First-principles data

According to DFT (LDA), KAgZn3S2O2 (Cm) has a volume of 16 Å³ per atom.
According to MVS, MgSnO3 (R3c) has a theoretical smallest direct gap of 3.659 eV.